Compound  Space group  System  Functional  Result
UBC  #63  (001) in-plane biaxial strain of +2.4%  GGA-PBEsol  D(E) averaged from about 0.2 eV below to about 0.2 eV above E$_{F}$ 1.217 states/eV per atom; E(ε) − E(0) 19.18 meV per atom; avg. in-plane stress (+ = tension) 10.65 GPa
La$_{3}$YSc$_{2}$O$_{9}$  #156  in the La$_{3}$YLu$_{2}$O$_{9}$ lattice  r²SCAN  harmonic average of the effective mass of holes over crystal directions 4.159 m₀